Relaxed structures from a DFT study of randomly placed Ru atoms on Cu sites in CuAl2 (I4/mcm); 11.9 per 100 lattice sites, or 36% of the Cu sites

They can include metastable forms, forms that only their symmetry keeps from distorting, and reference structures, such as a clean host or a free molecule. Many lattices were held, and may come from another functional. Learned potentials proposed many of the starting structures, and made any amorphous part.

A periodic cell (140 Al, 45 Cu and 25 Ru atoms), relaxed in PBEsol with the lattice free:
210
Lattice="-11.9856 -5.9727 5.0277 -5.9829 11.9572 -4.9875 -2.9668 -8.9713 -12.5062" pbc="T T T"
Ru -8.915 3.048 -16.082
Al -8.057 -0.988 -14.975
Al -9.895 1.062 -14.921
Cu -11.979 0.041 -13.806
Ru -8.979 -2.995 -13.733
Cu -8.923 3.073 -13.554
Al -11.015 -3.919 -12.572
Al -6.929 -2.055 -12.621
Al -3.903 -6.98 -12.468
Al -13.996 -5.039 -12.513
Al -8.048 -4.987 -12.475
Al -4.975 -3.961 -12.512
Al -18.95 -2.025 -12.465
Al -15.964 -0.984 -12.488
Al -9.94 -0.933 -12.517
Al -13.965 0.995 -12.472
Al -8.002 1.002 -12.517
Al -16.957 -3.959 -12.41
Al -12.923 -1.955 -12.439
Al -10.97 2.021 -12.425
Cu -5.939 0.028 -11.475
Ru -8.987 -8.958 -11.272
Cu -11.952 -5.953 -11.34
Cu -17.968 -5.983 -11.179
Cu -5.986 -5.958 -11.246
Cu -14.956 -2.993 -11.222
Cu -8.912 -2.927 -11.2
Ru -11.954 0.042 -11.238
Cu -8.925 3.014 -11.172
Al -4.984 -1.953 -10.204
Al -11.014 -8.055 -10.056
Al -14.024 -6.924 -10.102
Al -9.926 -4.965 -10.106
Al -3.98 -4.967 -10.083
Al -12.9 -3.916 -10.1
Al -7.935 -0.882 -10.082
Al -9.848 -11.004 -9.983
Al -12.961 -9.942 -10.005
Al -6.931 -9.863 -9.994
Al -16.994 -8.036 -9.995
Al -8.023 -6.909 -9.98
Al -15.93 -4.967 -9.984
Al -6.882 -3.938 -10.009
Al -16.95 -1.886 -9.964
Al -11.009 -1.947 -10.019
Al -13.961 -0.901 -10.019
Al -16.01 1.049 -9.973
Al -9.962 0.983 -9.986
Al -12.967 2.048 -9.983
Al -6.909 2.032 -10.041
Al -4.927 -7.975 -9.934
Al -18.887 -3.882 -9.942
Al -19.919 -0.912 -9.928
Al -10.934 4.024 -9.931
Al -7.974 5.034 -9.884
Al -7.069 8.011 -9.934
Cu -11.968 -5.961 -8.972
Ru -5.903 0.02 -8.952
Cu -11.923 -11.985 -8.849
Cu -14.951 -8.973 -8.785
Cu -5.924 -5.977 -8.78
Cu -17.971 -5.936 -8.804
Cu -14.91 -2.931 -8.792
Cu -8.986 -2.945 -8.839
Ru -8.965 -8.95 -8.742
Ru -17.961 0.067 -8.664
Cu -11.957 0.076 -8.676
Cu -8.95 2.986 -8.72
Ru -14.981 3.007 -8.621
Cu -6.019 5.97 -8.517
Al -12.901 -7.97 -7.657
Al -16.996 -3.882 -7.653
Al -11.056 -3.935 -7.658
Al -13.965 -10.969 -7.566
Al -15.919 -6.919 -7.647
Al -9.936 -6.899 -7.591
Al -13.974 -5.017 -7.637
Al -7.924 -4.957 -7.646
Al -4.974 -3.987 -7.571
Al -12.953 -1.954 -7.559
Al -6.885 -1.974 -7.65
Al -4.021 -1.052 -7.611
Al -9.921 -0.902 -7.592
Al -7.9 0.931 -7.567
Al -4.955 1.982 -7.584
Al -10.967 -9.967 -7.531
Al -6.933 -7.979 -7.539
Al -1.968 -4.953 -7.481
Al -13.974 1.03 -7.452
Al -10.99 2.086 -7.451
Al -12.988 3.977 -7.469
Al -9.912 4.985 -7.473
Al -3.986 -6.916 -7.401
Al -15.971 -0.891 -7.433
Al -16.919 1.994 -7.383
Al -6.967 3.919 -7.375
Al -18.865 -1.896 -7.308
Al -8.054 6.975 -7.325
Cu -8.978 -2.965 -6.476
Ru -11.976 -11.938 -6.359
Ru -11.95 -5.953 -6.442
Cu -14.977 -2.963 -6.377
Ru -3.019 -2.965 -6.387
Cu -14.958 -8.914 -6.325
Cu -11.974 0.031 -6.305
Ru -5.893 -0.024 -6.304
Cu -11.972 5.943 -6.305
Ru -8.983 -8.915 -6.232
Cu -6.006 -5.973 -6.236
Cu -8.985 2.944 -6.221
Cu -5.954 5.946 -6.152
Cu -14.917 2.977 -6.1
Ru -17.947 0.105 -6.003
Cu -9.024 8.968 -6.014
Al -12.994 -10.029 -5.061
Al -13.809 -7 -5.131
Al -15.948 -4.94 -5.11
Al -10.11 -4.905 -5.096
Al -13.045 -4.103 -5.091
Al -7.112 -4.079 -5.093
Al -10.863 -1.89 -5.094
Al -7.921 -1.054 -5.124
Al -10.915 -7.828 -5.018
Al -7.945 -7.002 -4.964
Al -3.982 -4.912 -5.013
Al -4.918 -2.003 -4.992
Al -13.885 -1.048 -5.008
Al -9.977 0.978 -4.993
Al -6.966 1.913 -5.03
Al -11.026 3.923 -5.037
Al -8 4.962 -4.99
Al -16.94 -1.932 -4.941
Al -1.989 -1.126 -4.95
Al -4.006 0.991 -4.916
Al -5.004 3.896 -4.92
Al -9.962 6.868 -4.913
Al -6.945 7.981 -4.91
Al -15.971 0.996 -4.807
Al -12.988 1.92 -4.822
Al -16.898 3.941 -4.832
Al -14.008 4.924 -4.804
Cu -14.95 -8.937 -3.922
Ru -9.003 -3.031 -3.914
Ru -14.952 -2.986 -3.783
Cu -6.008 5.95 -3.769
Cu -5.971 -5.952 -3.732
Ru -11.907 -0.078 -3.715
Ru -6.034 -0.079 -3.692
Cu -8.944 2.973 -3.739
Ru -3.016 2.973 -3.656
Ru -11.971 5.896 -3.736
Cu -8.937 8.958 -3.652
Ru -11.953 -5.956 -3.649
Ru -2.988 -3.015 -3.606
Ru -14.984 2.922 -3.557
Al -13.09 -7.852 -2.511
Al -7.979 -4.919 -2.485
Al -13.8 -4.814 -2.489
Al -13.028 -1.965 -2.474
Al -7.092 -2.014 -2.511
Al -9.981 -1.12 -2.456
Al -4.065 -1.078 -2.452
Al -7.951 1 -2.493
Al -10.968 1.883 -2.453
Al -5.015 1.939 -2.493
Al -10.003 4.96 -2.504
Al -13.938 6.882 -2.482
Al -11.015 7.9 -2.507
Al -10.023 -7.032 -2.401
Al -10.844 -4.052 -2.436
Al -4.953 -3.989 -2.419
Al -1.031 -2.028 -2.384
Al -15.954 -1.071 -2.387
Al -13.953 0.926 -2.4
Al -2.05 0.957 -2.397
Al -12.926 3.922 -2.405
Al -6.964 3.959 -2.428
Al -3.993 4.986 -2.436
Al -8.007 6.914 -2.44
Al -16.966 2.027 -2.284
Al -15.963 4.968 -2.348
Cu -9.017 2.935 -1.266
Cu -14.975 -3.036 -1.194
Cu -5.985 -0.035 -1.225
Cu -11.988 -6.013 -1.09
Ru -8.944 -3.01 -1.135
Cu -12.019 -0.074 -1.127
Cu -3.04 2.944 -1.111
Cu -11.964 5.975 -1.134
Cu -14.924 2.967 -1.038
Al -9.913 -5.017 0.03
Al -6.928 -4.023 0.032
Al -10.997 -2.125 0.04
Al -9.96 0.931 0.02
Al -6.952 1.993 0.01
Al -13.05 -3.997 0.137
Al -5.031 -2.006 0.138
Al -14.044 -1.02 0.13
Al -8 -1.011 0.059
Al -1.98 -0.901 0.1
Al -15.938 0.964 0.122
Al -4.019 0.955 0.085
Al -12.931 1.982 0.111
Al -17.058 4.013 0.146
Cu -11.979 -5.996 1.242
Cu -11.976 -0.044 1.266
Cu -8.994 -3.023 1.363
Al -11.014 -4.042 2.547
Al -12.968 -2.07 2.573
Ru -12.012 -6.002 3.748

A periodic cell (140 Al, 45 Cu and 25 Ru atoms), relaxed in PBEsol with the lattice free:
210
Lattice="-3.029 -3.0149 -12.5037 -3.0084 -14.9071 2.4567 -15.0298 2.9831 2.4825" pbc="T T T"
Cu -6.096 -6.029 -11.251
Cu -9.02 -2.97 -11.272
Ru -3.056 -3.021 -11.103
Al -10.004 -5.036 -10.159
Al -13.006 -4.032 -10.161
Al -11.002 -7.973 -10.127
Al -5.013 -7.955 -10.083
Al -8.021 -12.925 -10.022
Al -10.031 -10.966 -10.011
Al -7.037 -9.951 -9.997
Al -8.043 -7 -9.983
Al -7.032 -4.003 -10.009
Al -11.083 -2.066 -10.036
Al -14.042 -0.95 -10.049
Al -7.031 -15.935 -9.931
Al -3.988 -5.018 -9.902
Al -5.058 -2.095 -9.877
Al -17.06 -1.976 -9.873
Ru -15.058 -8.965 -8.921
Cu -12.032 -5.987 -8.901
Cu -12.055 -11.981 -8.805
Ru -5.974 -11.915 -8.813
Ru -9.064 -8.96 -8.788
Cu -5.989 -5.996 -8.763
Ru -18.091 -5.931 -8.841
Cu -9.02 -3.07 -8.785
Cu -14.99 -3.025 -8.824
Cu -9.056 -14.939 -8.665
Cu -3.029 -2.942 -8.556
Al -19.119 -7.92 -7.679
Al -16.129 -7.007 -7.704
Al -13.002 -14.003 -7.595
Al -8.012 -10.962 -7.58
Al -20.032 -10.916 -7.569
Al -14.054 -10.908 -7.62
Al -17.036 -9.973 -7.625
Al -11.028 -9.925 -7.553
Al -13.106 -7.97 -7.616
Al -14.001 -4.963 -7.562
Al -17.024 -4.002 -7.561
Al -11.04 -4.036 -7.572
Al -13.015 -2.034 -7.567
Al -10.008 -0.985 -7.623
Al -11.048 -15.936 -7.505
Al -7.013 -13.866 -7.531
Al -15.989 -12.9 -7.519
Al -10.023 -12.888 -7.531
Al -4.988 -9.963 -7.482
Al -7.036 -8.029 -7.539
Al -10.012 -6.994 -7.543
Al -4.009 -6.971 -7.485
Al -8.06 -5.028 -7.537
Al -5.047 -3.975 -7.452
Al -6.985 -2.021 -7.478
Al -19.095 -13.934 -7.413
Al -16.04 -0.964 -7.382
Ru -15.023 -14.963 -6.38
Ru -12.037 -6.053 -6.417
Cu -8.997 -14.897 -6.322
Cu -6.035 -11.963 -6.253
Ru -18.036 -11.907 -6.303
Cu -11.997 -11.932 -6.326
Ru -15.115 -8.889 -6.335
Cu -18.036 -6.005 -6.301
Cu -6.047 -5.989 -6.305
Ru -15.057 -3.015 -6.271
Cu -9.076 -2.993 -6.313
Cu -12.034 0.051 -6.343
Cu -8.991 -8.991 -6.195
Cu -3.022 -3.009 -6.163
Al -17.027 -13.919 -5.168
Al -14.043 -12.944 -5.185
Al -11.025 -13.985 -5.054
Al -16.053 -10.892 -5.089
Al -19.072 -9.971 -5.087
Al -13.114 -9.964 -5.127
Al -5.038 -8.041 -5.06
Al -13.984 -7.059 -5.058
Al -10.066 -5.047 -5.095
Al -13.057 -4.029 -5.13
Al -7.019 -3.955 -5.113
Al -11.021 -1.948 -5.092
Al -14.046 -1.048 -5.086
Al -8.066 -0.96 -5.073
Al -7.053 -15.867 -4.963
Al -4.955 -13.925 -4.976
Al -20.074 -12.919 -5.028
Al -3.982 -10.975 -4.972
Al -10.055 -10.937 -5.038
Al -6.987 -9.963 -4.95
Al -11.068 -7.99 -5.018
Al -8.059 -6.929 -5.05
Al -3.989 -5.015 -4.995
Al -16.125 -4.866 -4.958
Al -17.031 -2.019 -4.955
Al -8.059 -12.891 -4.941
Al -16.946 -7.889 -4.932
Al -5.088 -2.015 -4.946
Al -16.049 0.998 -4.927
Cu -12.093 -11.972 -3.894
Cu -6.019 -5.991 -3.902
Cu -9.014 -3.009 -3.861
Ru -12.119 -0.058 -3.853
Ru -9.055 -14.91 -3.756
Cu -18.046 -11.962 -3.816
Cu -9.045 -8.945 -3.766
Ru -18.027 -5.966 -3.755
Ru -12.086 -5.954 -3.8
Ru -6.005 -11.963 -3.738
Ru -15.015 -9.013 -3.695
Cu -3.009 -8.979 -3.654
Cu -3.064 -3.005 -3.712
Cu -15.017 -2.945 -3.672
Al -14.001 -10.969 -2.55
Al -13.009 -7.978 -2.583
Al -6.976 -7.973 -2.554
Al -10.069 -6.914 -2.592
Al -8.051 -5.065 -2.629
Al -11.101 -3.988 -2.634
Al -7.067 -1.979 -2.584
Al -10.093 -0.97 -2.588
Al -13.069 -13.952 -2.539
Al -7.051 -13.934 -2.53
Al -16.117 -12.982 -2.521
Al -4.021 -12.966 -2.504
Al -10.048 -12.913 -2.537
Al -8.024 -10.965 -2.522
Al -16.995 -10.015 -2.502
Al -11.05 -9.993 -2.492
Al -5.06 -9.975 -2.514
Al -16.062 -7.003 -2.468
Al -4.008 -6.902 -2.53
Al -14.035 -4.996 -2.533
Al -2.071 -5.011 -2.52
Al -5.096 -3.931 -2.542
Al -3.987 -0.999 -2.467
Al -4.987 -15.902 -2.433
Al -17.109 -3.984 -2.428
Al -1.004 -2.02 -2.413
Al -12.998 -1.945 -2.4
Al -16.071 -1.011 -2.423
Al -14.036 0.975 -2.408
Cu -9.093 -3.021 -1.464
Ru -6.041 -5.94 -1.351
Ru -18.029 -11.977 -1.292
Ru -12.044 -11.98 -1.289
Cu -9.02 -8.951 -1.308
Cu -3.029 -8.962 -1.272
Cu -12.071 -5.999 -1.322
Cu -15.037 -3.038 -1.28
Cu -8.981 -14.88 -1.191
Cu -6.043 -11.947 -1.22
Cu -15.011 -8.947 -1.233
Cu -2.999 -2.953 -1.224
Cu -6.035 -0.041 -1.236
Ru -11.995 0.061 -1.164
Al -7.002 -3.946 -0.174
Al -14.005 -13.012 -0.122
Al -9.994 -11.001 -0.109
Al -11.034 -7.96 -0.061
Al -5.063 -7.952 -0.146
Al -8.023 -6.935 -0.128
Al -2.023 -6.867 -0.091
Al -10.025 -4.995 -0.079
Al -4.036 -4.993 -0.106
Al -12.985 -3.947 -0.052
Al -0.982 -3.922 -0.086
Al -11.048 -2.001 -0.058
Al -8.057 -0.966 -0.055
Al -11.051 -13.969 -0.017
Al -4.017 -10.991 0.05
Al -13.02 -10.009 -0.023
Al -14.073 -6.988 0.046
Al -16.003 -5.028 -0.033
Al -5.007 -1.988 0.024
Al -14.029 -0.918 -0.018
Al -10.014 0.972 0.01
Al -5.048 -13.936 0.071
Al -8.011 -12.877 0.099
Al -16.142 -10.938 0.055
Al -6.97 -9.939 0.065
Al -17.04 -8.032 0.067
Al -2.01 -0.991 0.144
Al -13.05 1.989 0.075
Cu -3.038 -8.912 1.109
Ru -12.047 -5.961 1.116
Ru -8.967 -2.995 1.083
Cu -15.034 -2.938 1.105
Ru -14.998 -9.048 1.231
Cu -8.994 -8.923 1.181
Cu -5.978 -5.989 1.177
Cu -11.969 -11.96 1.25
Ru -5.993 -11.95 1.322
Ru -18.09 -11.934 1.37
Cu -12.074 0.039 1.359
Al -11.006 -3.908 2.309
Al -10.972 -9.924 2.435
Al -12.994 -8.033 2.408
Al -15.999 -7.005 2.393
Al -9.97 -6.903 2.391
Al -14.138 -4.982 2.417
Al -6.969 -13.96 2.487
Al -9.986 -12.92 2.466
Al -8.026 -10.957 2.473
Al -14.02 -10.942 2.51
Al -17.045 -9.913 2.476
Al -13.036 -2.03 2.461
Cu -12.024 -11.902 3.602
Cu -15.029 -8.977 3.73
Cu -18.016 -11.91 3.828

A periodic cell (140 Al, 45 Cu and 25 Ru atoms), relaxed in PBEsol with the lattice free:
210
Lattice="11.9873 -5.9715 0.0077 -2.9882 -8.9593 12.4914 -3.0223 -8.989 -12.521" pbc="T T T"
Cu -2.981 -8.992 -11.05
Al 3.976 -12.919 -9.996
Al 2.004 -11.007 -9.999
Al -0.925 -9.977 -9.956
Al 6.912 -13.973 -9.927
Cu 3.025 -14.979 -8.801
Ru 0.014 -11.974 -8.761
Cu 8.935 -14.939 -8.681
Cu 6.011 -11.939 -8.669
Cu 3.026 -9 -8.635
Al 2.009 -12.918 -7.562
Al 6.941 -15.983 -7.485
Al -1 -13.984 -7.536
Al 5.054 -14.01 -7.544
Al 8.052 -12.887 -7.468
Al -1.995 -11.024 -7.534
Al 0.94 -9.994 -7.482
Al -0.905 -7.992 -7.483
Al 3.958 -11.03 -7.438
Al 6.932 -9.907 -7.44
Cu 2.99 -14.969 -6.374
Ru 5.964 -18.025 -6.318
Cu 6.01 -11.964 -6.288
Cu -2.96 -8.994 -6.316
Cu 2.972 -8.958 -6.272
Cu -0.001 -11.976 -6.2
Cu -0.007 -5.966 -6.182
Al 5.08 -15.976 -5.167
Al 3.953 -12.914 -5.174
Al 1.995 -17.06 -5.072
Al 8.01 -17.045 -5.125
Al 0.95 -14.026 -5.118
Al 6.933 -14.021 -5.112
Al 8.054 -10.994 -5.081
Al 5.054 -9.91 -5.109
Al -2.076 -6.955 -5.084
Al -0.941 -3.915 -5.063
Al 6.969 -19.937 -5.04
Al -1.01 -15.923 -5.002
Al -2.011 -12.966 -4.975
Al 2.037 -11.047 -5.042
Al -0.969 -9.971 -5.024
Al 0.928 -8.049 -5.041
Al 6.907 -7.981 -4.9
Al 3.925 -6.883 -4.933
Cu 3.055 -14.963 -4.023
Cu 5.994 -11.96 -3.913
Cu -3.019 -9.004 -3.923
Cu 2.98 -8.999 -3.917
Cu 9.017 -8.96 -3.858
Cu -0.055 -6.013 -3.858
Cu -0.01 -12.014 -3.772
Cu 6.048 -17.962 -3.735
Cu -3.061 -14.989 -3.715
Al 3.973 -16.961 -2.691
Al 0.986 -15.906 -2.673
Al 4.989 -13.948 -2.687
Al 2.044 -13.01 -2.692
Al 4.985 -19.966 -2.59
Al 1.966 -18.908 -2.61
Al 6.997 -15.945 -2.641
Al 7.954 -13.003 -2.642
Al -2.066 -11.017 -2.606
Al 4.005 -10.946 -2.612
Al 9.996 -10.909 -2.568
Al 1.015 -9.965 -2.635
Al 7.035 -10.001 -2.588
Al -1.058 -8.01 -2.589
Al -2.005 -16.978 -2.47
Al -1.034 -14.002 -2.458
Al -3.972 -13.018 -2.476
Al 4.97 -7.962 -2.51
Al 10.959 -7.942 -2.513
Al 1.981 -6.979 -2.549
Al 7.944 -6.958 -2.453
Al 0.969 -4.028 -2.527
Al -5.048 -16.012 -2.392
Al 3.955 -5.007 -2.447
Ru 3.013 -15.011 -1.489
Cu 5.945 -17.948 -1.368
Ru 5.972 -11.963 -1.35
Ru 3.003 -8.978 -1.392
Cu 2.916 -20.916 -1.348
Ru 8.923 -15.01 -1.331
Cu 0.024 -11.958 -1.33
Ru 8.957 -8.943 -1.279
Ru -0.027 -6.015 -1.339
Cu 0.046 -17.962 -1.248
Ru -3.024 -15.015 -1.213
Cu 3.05 -2.948 -1.244
Cu 5.965 -5.963 -1.083
Al 4.118 -13.128 -0.161
Al 4.803 -16.087 -0.051
Al 1.129 -13.917 -0.143
Al 7.128 -13.812 -0.109
Al -2.031 -12.995 -0.064
Al 7.881 -10.868 -0.054
Al 1.907 -10.841 -0.078
Al -1.076 -9.968 -0.095
Al 4.922 -9.98 -0.055
Al 1.012 -8.025 -0.08
Al -1.938 -7.092 -0.117
Al 2.014 -5.022 -0.116
Al -1.051 -4.025 -0.123
Al 6.979 -19.925 -0.001
Al 4.113 -19.114 -0.033
Al -1.971 -18.915 0.046
Al -4.056 -16.985 0.044
Al 7.929 -16.923 -0.029
Al 1.873 -16.747 -0.028
Al -1.006 -15.926 0.025
Al 5.027 -3.936 0.028
Al 4.959 -21.971 0.056
Al 1.019 -19.918 0.073
Al 7.009 -8.01 0.08
Al 3.916 -7.05 0.066
Al 9.915 -6.997 0.057
Al 8.021 -4.955 0.102
Al 0.968 -2.01 0.119
Cu -0.038 -12.006 1.103
Cu 0.002 -5.946 1.148
Ru 5.961 -17.917 1.221
Ru 3.034 -14.853 1.25
Cu 5.962 -11.984 1.209
Cu 2.97 -3.019 1.173
Ru 3.02 -20.937 1.266
Ru 0.008 -17.897 1.294
Cu -3.024 -14.95 1.291
Cu 8.99 -14.897 1.268
Cu 9.026 -9.047 1.321
Cu 5.972 -6 1.289
Ru 2.941 -9.052 1.351
Al -1.957 -10.987 2.446
Al -0.952 -7.944 2.435
Al 2.008 -6.994 2.449
Al 5.009 -19.924 2.498
Al 1.935 -19.021 2.532
Al 1.123 -16.019 2.518
Al 6.996 -15.993 2.477
Al -1.091 -13.833 2.548
Al 1.854 -13.063 2.537
Al -4.023 -12.903 2.536
Al 7.924 -12.889 2.503
Al 10.011 -11.043 2.506
Al 4.052 -10.908 2.537
Al 0.997 -10.033 2.506
Al 6.923 -9.94 2.515
Al 4.957 -7.995 2.491
Al 8.039 -6.961 2.491
Al 3.984 -4.961 2.509
Al 1.026 -3.958 2.52
Al -1.957 -16.906 2.572
Al 4.079 -16.797 2.559
Al -4.974 -15.908 2.644
Al 4.934 -13.889 2.624
Al 11.023 -7.991 2.581
Cu 8.979 -14.943 3.603
Ru 0.048 -5.984 3.64
Cu 8.986 -8.974 3.681
Cu 5.964 -17.903 3.844
Ru -2.958 -14.905 3.799
Ru 0.009 -11.918 3.767
Ru 5.955 -11.918 3.79
Ru 2.95 -14.932 3.902
Cu 2.983 -8.943 3.87
Al -1.907 -6.93 4.93
Al 7.005 -19.928 5.014
Al 8.023 -16.883 5.035
Al 6.978 -13.889 5.006
Al -2.014 -12.877 5.038
Al 7.93 -10.977 5.007
Al -0.962 -9.939 4.993
Al 6.975 -8.036 4.985
Al 0.973 -7.891 5.037
Al 4.04 -6.967 5.003
Al -0.965 -4.002 4.973
Al 2.023 -16.916 5.097
Al -0.996 -15.905 5.074
Al 4.977 -15.856 5.096
Al 0.977 -13.892 5.098
Al 3.99 -12.928 5.084
Al 1.909 -10.934 5.106
Al 5.001 -9.982 5.084
Ru 9.01 -14.834 6.086
Cu 5.973 -17.878 6.248
Cu 2.973 -8.964 6.202
Ru 0.04 -5.933 6.331
Cu 2.972 -14.896 6.369
Cu 5.916 -11.979 6.405
Cu 0.002 -11.941 6.394
Al 7.032 -15.814 7.429
Al -2.061 -10.875 7.446
Al -1.039 -7.932 7.443
Al -0.983 -13.962 7.53
Al 3.894 -10.954 7.543
Al 7.017 -9.923 7.518
Al 4.983 -14.013 7.639
Al 8.009 -12.963 7.559
Al 2.027 -12.909 7.644
Al 0.963 -9.897 7.584
Ru 2.975 -8.91 8.74
Cu 6.01 -11.957 8.776
Cu -0.085 -11.936 8.802
Ru -2.973 -8.95 8.763
Ru 2.962 -14.943 8.853
Al 7.024 -13.99 10.03
Al 3.934 -12.953 10.05
Al 2.012 -10.907 9.979
Al -1.082 -9.963 10.074
Ru 8.929 -14.989 11.438
